MACE-MPA-0 (machine-learned potential) gives the (110) surface plane of B2 ruthenium monosilicide (8.2 Å thin film) an E_surf of 1.73 J/m^2.
SevenNet-l3i5 (machine-learned potential) gives the neutral O interstitial (O_i) in WC-type niobium(III) nitride (space group P-6m2) (Nb-rich case, periodic cell with 36 atoms) a formation energy E_f of 1.02 eV.
PW91 predicts that the (11-20) surface plane of MgZnO2 (space group R-3m) (7.5 Å thin film) has an ionization potential (IP) of 4.38 eV.
PBE predicts that ZnCd5S6 (space group P31m) has a V/N of 25.0 Å³ per atom.
revPBE+SOC gives a neutral Se vacancy (V_Se) (site 1 of 2) in Hf2SSe2Te (space group P3m1) (24-atom cell, chemical potentials of the pure elements) (remark: doubtful: it includes the strain energy of another functional's geometry) a formation energy E_f of 3.32 eV.
r²SCAN+SOC predicts that the (010) surface of PtPdSi2 (space group Pmc21) (18.0 Å film) has an E_surf of 2.12 J/m^2.
PBE predicts that a 2D sheet of chromium(III) oxide chloride (CrOCl) (space group Pmmn) (3 ML) has a harmonic mean of the directional hole effective masses of 0.728 m_e and a maximum spin magnetic moment on a single atom of 3.057 μB.
PBE+D3(BJ) predicts that a 2D sheet of ZrTi2SnS8 (space group Pm) (1-layer slab) has a mean nearest-neighbor separation of 2.450 angstrom, an out-of-plane distance between the outermost atoms of 3.263 angstrom, a cell length a of 3.522 angstrom and a unit-cell parameter b of 12.24 angstrom.
r²SCAN+rVV10 predicts that a 2D sheet of SnGeS2Se2 (space group Pm) (2 ML) (remark: doubtful) has an E_vac − E_CBM of 6.00 eV.
r2SCAN gives the (100) surface of Bi2O2Se (space group I4/mmm) (5.8 Å film) a computed bandgap of 0.00 eV.
PBEsol gives a neutral O vacancy (V_O) (site 3 of 6) in CaMn2Si4O12 (space group C2) (38-atom cell, chemical potentials of the pure elements) a formation energy E_f of 4.87 eV.
PBE gives the (110) surface plane of CsCl-type MgRh (8.8 Å thin film) an E_surf of 1.53 J/m^2.